Simulation summary

[r²SCAN+rVV10 on rescaled rev-vdW-DF2 geometries] outdiffusion of atomic nitrogen at the aluminum/ruthenium-terminated RuAl(110) surface, 1.3 at./nm² of N, subsurface-to-surface migration between the most stable sites, starting depth up to 2.15 Å (remark: not checked against measurements; the slab may have a lower magnetic state): overall ΔE‡ (no ZPE correction) = 0.34 eV